PET-OMAD-S (machine-learned potential) run on tetragonal Sc2HfIr3 (No. 123) finished: cell volume per atom = 16.6 Å³/atom
r2SCAN run on trigonal Al6P3AsSb2 (No. 156), neutral antisite phosphorus on the arsenic sublattice (PAs), 48-atom supercell, elemental reference states finished: formation energy = -0.14 eV
LDA+U run on Y3MoO6 (R-3), Ti substituting for Y, 16.7% Ti finished: cell spin magnetic moment = 7 μB, highest spin magnetic moment among all atomic sites = 2.297 μB
HSE06 run on tetragonal Mg2Pd4Pt2B (No. 139) finished: density of electronic states g(E) within roughly 0.4 eV on either side of the Fermi level = 0.264 states/eV per atom
PET-OMat-S (machine-learned potential) run on orthorhombic W3Ru3Pt2 (No. 47), neutral platinum vacancy (VPt), 32-atom supercell, elemental reference states finished: formation energy = 3.83 eV
r2SCAN run on trigonal BaMg2FeH8(10-10) (No. 164), 11.7 Å thick film finished: computed smallest valence-to-conduction band gap at the same k-point = 2.071 eV
r2SCAN run on monoclinic Y3Cu4Si2(001) (No. 12), 15.3 Å thick film (remark: doubtful: the cells may differ in a second way, such as a distortion that only some of them made, so their differences needn't come from the stated change) finished: density of electronic states g(E) within roughly 0.2 eV on either side of the Fermi level = 0.443 states/eV per atom
PBEsol run on hexagonal MnCo3 (No. 187), neutral antisite cobalt on the manganese sublattice (CoMn), 36-atom supercell (remark: doubtful) finished: density of electronic states g(E) within roughly 0.4 eV on either side of the Fermi level = 1.296 states/eV per atom, spin polarization near the Fermi level = -1.76 %, cell spin magnetic moment = 27.15 μB, highest spin magnetic moment among all atomic sites = 1.516 μB